Calculated properties

compound; symmetry; system; theory; remark; result
gas-phase protonolysis TS for Si(OCH₃)₃(OH) + H₂O → Si(OCH₃)₂(OH)₂ + CH₃OH; -; singlet PES; ωB97X-D3(BJ); -; "H-O distance (forming bond) 1.13 Å; H-O Mayer bond order (forming bond) 0.56"
trigonal Ni₂Al₃; P3̄m1, no. 164; vacancy-assisted Mg migration, substitutional on the Al site, paired with an Al vacancy, chemical potentials limited by the elemental phases or spontaneous vacancy formation, competing compounds neglected; RPBE on r2SCAN geometries; "the same calculation in r2SCAN missed its lab check; an upper bound; diffusion in real samples may be far faster"; "activation energy of diffusion with equilibrium vacancies (Ni-rich) 2.43 eV; activation energy of diffusion with equilibrium vacancies (Al-rich) 3.42 eV"
amorphous In2O3; -; "O atom (bonded to 3 In; 2.69 Å from the defect) at an O vacancy with one H 2.5 Å away (charge -1; as H on metal; the missing O was bonded to 3 In; the metals nearest to the vacant site are In at 1.7 Å, In at 2.0 Å, In at 2.5 Å, In at 3.3 Å and In at 4.0 Å)"; r2SCAN; "not checked against measurements; a learned potential made the glass; it may ionize in a larger cell; metals trap two of the electrons, and in HSE06 such forms are almost never as stable as charge +1; without the cell's charged background, about 0.2 eV higher per unit of positive charge; with the core hole its sign may differ"; "initial-state O 1s binding-energy shift (relative to its element's mean in the defect-free film) 0.04 eV; initial-state O 1s binding-energy shift (relative to the same atom without the defect) 0.04 eV"
rutile GeO2; P42/mnm; Ca on Ge's site; r2SCAN; -; "distance from the Ca atom to its nearest neighbour, O (charge -1) 2.09 Å; displacement of the Ca atom from the lattice site (charge -1) 0.08 Å; distance from the Ca atom to its nearest neighbour, O (charge -2) 2.10 Å; displacement of the Ca atom from the lattice site (charge -2) 0.01 Å"
As substituting for Si at the (114)[1-10] symmetric tilt grain boundary in C11b MoSi2; -; substituting for Si 3.0 Å from the boundary plane, one solute atom per 0.81 nm²; r2SCAN; not checked against measurements; segregation energy from a substitutional site in bulk MoSi2 (negative if bound) -0.05 eV
dissociation of adsorbed H₂O into adsorbed OH and H on Ir(111) with 1.9 preadsorbed Cp ligands per nm²; -; supercell area of 1.61 nm²; optB88-vdW//rev-vdW-DF2; "the same calculation in rev-vdW-DF2 missed its lab check on clean surfaces' barriers; the layer rearranges into a lower form than its reference; the layer has a lower arrangement that the search missed; counts from the reactant's rearranged layer; the top may be too high, as its layer is in a higher form than the reactant's"; activation barrier from the adsorbed reactant 0.76 eV
Ru(0001), with a full layer of H in fcc hollows; -; "C atom (in a molecule with no bond to the surface; bonded to 3 C) of intact adsorbed benzaldehyde, coverage 0.99 per nm²"; PBEsol ΔSCF on r2SCAN+rVV10 geometries; "its lab check passed, but had no case like this; a charge-transfer final state, so the main line may lie higher"; core-level C 1s binding energy (from the Fermi level, calibrated to one measured line) 284.31 eV
amorphous ternary oxide containing indium and zinc in a mole ratio of 2 to 1; -; "O atom (of a hydroxyl; neighbours Zn at 1.96 Å (which has 4 O), In at 2.18 Å (6 O); H at 0.979 Å; 0.98 Å from the defect) at interstitial H (charge +1; as a hydroxyl; nearest metals Zn at 2.4 Å, Zn at 2.5 Å, In at 2.6 Å, Zn at 2.6 Å and Zn at 3.0 Å), broadened by 1 eV, energy scale aligned to the experimental peak of ZnO"; LAK with a full core hole on r2SCAN geometries; "not checked against measurements; a learned potential made the glass"; "peak cross-section of the O K-edge absorption (1st of 2 peaks) 1.22 Mb; peak cross-section of the O K-edge absorption (2nd of 2 peaks) 1.10 Mb"
hydroxylated monoclinic ZrO2(-111), with 4.5 bridging OH per nm²; -; "C atom (in C16H41HfN4; bonded to 3 H and C; one of 8 alike) of reacted Hf(NEt2)4 (turned into C16H41HfN4 (with H from the slab, on O)), coverage 0.56 per nm²"; r2SCAN ΔSCF on r2SCAN+rVV10 geometries; "not checked against measurements; other products may be lower"; "core-level C 1s binding-energy shift (relative to C bonded to 3 H and C in gaseous Hf(NEt2)4) -0.32 eV; initial-state part of the C 1s shift (relative to C bonded to 3 H and C in gaseous Hf(NEt2)4) 0.29 eV; final-state (screening) part of the C 1s shift (relative to C bonded to 3 H and C in gaseous Hf(NEt2)4) -0.61 eV"
gas-phase protolysis TiCpCl3 + CH3OH → Ti(CH3O)Cl3 + CpH; -; -; ωB97X-D3(BJ); -; "Ti-C distance (reacting bond in the first reactant) 2.32 Å; Ti-C Mayer bond order (reacting bond in the first reactant) 2.13; Hirshfeld charge on the Ti in the first reactant 0.35 e; H-O distance (reacting bond in the second reactant) 0.96 Å; H-O Mayer bond order (reacting bond in the second reactant) 0.98"
orthorhombic TiSi₂; Fddd, no. 70; Hf randomly substituted for Ti, defect-to-lattice-site ratio 6.2:100, corresponding to 19% of the titanium positions; PBEsol; -; "shortest distance from Hf to the nearest Hf 3.16 Å; shortest distance from Hf to the nearest Ti 3.16 Å; shortest distance from Hf to the nearest Si 2.58 Å; shortest distance from Ti to the nearest Ti 3.16 Å; shortest distance from Ti to the nearest Si 2.51 Å; shortest distance from Si to the nearest Si 2.48 Å"
Si-O bond cleavage in Si(OH)₃-OH by HF in aqueous solution; -; 6 additional explicit water molecules, 1 M etchant, associative mechanism; r2SCAN-D4/SMD//B3LYP-D4; this method missed its lab check; "Gibbs energy of the reactant complex relative to the separated reactants (25 °C) 8.8 kJ/mol; Gibbs energy of the first transition state relative to the separated reactants (Si-F forms, 25 °C) 49.5 kJ/mol; Gibbs energy of the first intermediate relative to the separated reactants (adduct, 25 °C) 29.6 kJ/mol; Gibbs energy of the second intermediate relative to the separated reactants (adduct, 25 °C) 18.0 kJ/mol; Gibbs energy of the third transition state relative to the separated reactants (Si-O breaks, 25 °C) 24.6 kJ/mol; Gibbs energy of the product complex relative to the separated reactants (25 °C) -7.6 kJ/mol"